- Sr₄Al₂Ge₂BiAs (Pm): PBEsol formation enthalpy -0.56 eV atom⁻¹
- La4BiS7 (P-4m2): r2SCAN cell parameter a 4.113 Å, c lattice constant 17.19 Å, theoretical density 5.646 g cm⁻³, mean NN distance 2.909 Å, minimum first-shell distance around Bi 2.909 Å, distance from Bi to its farthest first-shell neighbor 2.909 Å
- TiZr2C2 (Immm), +1% biaxial strain in the (001) plane: PBEsol computed Eg 0.00 eV
- C4H6N6O3 (C2/c), at 1 GPa: rVV10 (remark: doubtful) reciprocal of the direction-averaged inverse hole effective mass 5.579 m_0
- LaCoAlGa (Cmc21): PET-OMat-S (machine-learned potential) volume 19.1 Å³ per atom
- KAcFeH₆ (P3m1): PET-OMat-S (machine-learned potential) frequency of the lowest Γ-point optical mode (negative values denote imaginary frequencies) 121.7 cm-1
- Pb₅MgSe₃Te₃ (P3m1), -4.5% (112̄0) biaxial strain: PBEsol volume 27.9 Å³ per atom
- CaInI3 (R3m): AM05 volume 47.6 Å³ per atom
- V₃Fe₄ (I4/mmm), -1% (001) biaxial strain: PBEsol (remark: doubtful) total magnetic moment per atom 0.85 μB per atom
- Ga2HfO5 (Cmcm): revTPSS computed Eg (direct) 3.612 eV
- Cd₃HgTe₄ (Pm3̄m): rMS-RPBEl volume 28.1 Å³ per atom
- Fe₃CoPt₄Ni₄ (Pmm2), +5.4% [001]/[100] shear strain: PBEsol total magnetic moment per atom 1.21 μB per atom
- TiTaMoCo (Imm2): vdW-DF-cx (remark: doubtful: it includes the strain energy of another functional's geometry) formation enthalpy -0.07 eV atom⁻¹
- BaGaSiF (P4/nmm), at the lattice parameters of BaAlSiF: HSE06 computed Eg 0.00 eV
- Ag₂CdSnSe₂Te₂ (Aem2): PET-OMat-S (machine-learned potential) isotropic aggregate VS 1.397 km/s, θD from elastic constants 147.5 K
- LaIrAs (I4₁md), -3% uniaxial strain parallel to [100]: PBEsol (remark: doubtful: the average over energy may be far from the value at the Fermi level itself, and can even change the other way) near-Fermi-level density of states (DOS, window half-width ≈ 0.2 eV) 0.558 states/eV per atom
- RbKNaSb (P-6m2): B1WC computed Eg 0.99 eV
- MnGa4 (Im-3m), +3% shear strain between [110] and [001]: SevenNet-l3i5 (machine-learned potential) (remark: not the ground state) strain energy per atom 2.203 meV atom⁻¹, shear stress component 1.337 GPa
- Sc₂TeS (R3m), -1% (101̄0) biaxial strain: r2SCAN volume 20.9 Å³ per atom
- AuAg₂Sn₄ (C2/m), +3% (001) biaxial strain: PET-OMat-S (machine-learned potential) strain energy per atom 6.789 meV atom⁻¹, mean in-plane stress (negative in compression) 1.445 GPa
- HfAg (P4/nmm): rSCAN power reflection coefficient at 589 nm 55.76 %, refractive index at 589 nm 3.802, k (589 nm) 3.364, refractive index at 193 nm 1.779, k (193 nm) 1.784
- 3R-niobium disulphide, under an applied pressure of 2 GPa: LDA volume 17.4 Å³ per atom
- Zr₂HgAl (Amm2): r2SCAN formation enthalpy -0.34 eV atom⁻¹
- Cu₂MoBr₆ (R3̄), at the lattice parameters of Cu₂MoCl₆: PBEsol+DMFT largest paramagnetic-state d-shell local moment at long times 1.861 μ_B, max. instantaneous d moment 2.436 μ_B, quasiparticle mass enhancement 2.706
- Lu6CN2 (C2/m): MACE-MPA-0 (machine-learned potential) formation enthalpy -0.96 eV atom⁻¹
- Pb4SnSe3Te2 (I4mm): PET-OMAD-S (machine-learned potential) frequency of the lowest Γ-point optical mode (negative values denote imaginary frequencies) -61.89 cm-1
- ScPb (Pnma): r2SCAN+SOC volume 25.1 Å³ per atom
- LuCu₂Si (Cmcm), +1% (100) biaxial strain: r2SCAN near-Fermi-level density of states (DOS, window half-width ≈ 0.2 eV) 0.361 states/eV per atom, strain energy per atom 1.176 meV atom⁻¹, mean in-plane stress (negative in compression) 2.013 GPa
- CrPt₉Cu₂ (P4/mmm): r2SCAN near-Fermi-level density of states (DOS, window half-width ≈ 0.4 eV) 0.923 states/eV per atom, spin polarization near the Fermi level 16.39 %, maximum site-projected spin moment 3.154 μ_B
- aluminium (Al) (R3̄m): PET-OMAD-S (machine-learned potential) shear modulus (VRH average) 32.19 GPa, Young's modulus (Voigt–Reuss–Hill average) 84.95 GPa, stiffness matrix element C11 131.7 GPa, stiffness matrix element C12 55.52 GPa, stiffness matrix element C13 49.92 GPa, stiffness matrix element C33 132.3 GPa; vs experiment: Al (Fm-3m): shear modulus = 25 GPa; Al (fcc, Fm-3m): Young's modulus = 70 GPa
- Ag2In2GaSn3 (C222), +2% biaxial strain in the (100) plane: PET-OMat-S (machine-learned potential) strain energy per atom 2.270 meV atom⁻¹, mean in-plane stress (negative in compression) 0.669 GPa
- Cs₄In₄Po₃Te (Cm): PET-MAD-S 1.6 (machine-learned potential) volume 44.1 Å³ per atom